Computed values

[LAK on r²SCAN geometries] InGaZnO₄ with an amorphous structure, O atom (bonded to 2 In and 2 Zn; 2.69 Å from the defect) at an O vacancy (charge +2; the missing O was bonded to 1 In and 2 Ga; nearest metals Ga at 1.9 Å, Ga at 2.2 Å, In at 2.3 Å, Zn at 2.8 Å and Zn at 2.9 Å) (remark: such values missed their lab check; a learned potential made the glass): quadrupole coupling C_Q of ¹⁷O = -2.87 MHz
[HSE06 on r²SCAN geometries] amorphous In-Ga oxide (In:Ga = 2:1), O atom (bonded to 2 In and 1 Ga; 3.00 Å from the defect) at an O vacancy (charge +2; the missing O was bonded to 3 In and 1 Ga; nearest metals In at 2.1 Å, Ga at 2.1 Å, In at 2.4 Å, In at 2.7 Å and Ga at 3.1 Å) (remark: such values missed their lab check; a learned potential made the glass): quadrupole coupling C_Q of ¹⁷O = 5.08 MHz
[LAK on r²SCAN geometries] amorphous In-Ga-Zn-O (In:Ga:Zn = 1:1:4), O atom (bonded to 1 Ga and 3 Zn; 3.66 Å from the defect) at an O vacancy (charge +2; the missing O was bonded to 1 In, 1 Ga and 2 Zn; nearest metals Ga at 2.0 Å, Zn at 2.1 Å, Zn at 2.6 Å, In at 2.7 Å and Zn at 3.2 Å) (remark: such values missed their lab check; a learned potential made the glass; includes a lasting rearrangement of the glass): quadrupole coupling C_Q of ¹⁷O = 2.00 MHz
[HSE06 on r²SCAN geometries] amorphous In-Ga-Zn oxide (In:Ga:Zn = 4:2:3), O atom (bonded to 2 In and 1 Ga; 3.28 Å from the defect) at interstitial H (charge -1; as a hydroxyl; nearest metals Ga at 2.3 Å, Zn at 2.5 Å, Zn at 2.5 Å, Zn at 2.5 Å and Ga at 2.6 Å) (remark: such values missed their lab check; a learned potential made the glass; it may ionize in a larger cell; metals trap two of the electrons, and in HSE06 such forms are almost never as stable as charge +1): quadrupole coupling C_Q of ¹⁷O = 3.98 MHz
[LAK on r²SCAN geometries] a-InGaO (In:Ga = 3:1), O atom (bonded to 3 In; 3.09 Å from the defect) at an O vacancy holding two H (charge 0; as two H on metals; the missing O was bonded to 1 In and 2 Ga; nearest metals Ga at 1.8 Å, In at 2.2 Å, Ga at 2.5 Å, Ga at 2.9 Å and Ga at 3.5 Å) (remark: such values missed their lab check; a learned potential made the glass): quadrupole coupling C_Q of ¹⁷O = 5.83 MHz
[LAK on r²SCAN geometries] amorphous In-Ga-Zn-O (In:Ga:Zn = 3:1:2), O atom (of a hydroxyl; neighbours Zn at 2.08 Å (which has 4 O), In at 2.24 Å (6 O), In at 2.24 Å (5 O); H at 0.971 Å; 0.97 Å from the defect) at interstitial H (charge -1; as a hydroxyl; nearest metals Zn at 2.4 Å, Zn at 2.4 Å, In at 2.6 Å, In at 2.7 Å and In at 2.9 Å) (remark: such values missed their lab check; a learned potential made the glass; the structure isn't a minimum in HSE06; it may ionize in a larger cell; metals trap two of the electrons, and in HSE06 such forms are almost never as stable as charge +1; includes a lasting rearrangement of the glass): quadrupole coupling C_Q of ¹⁷O = -6.60 MHz, field-gradient asymmetry η = 0.28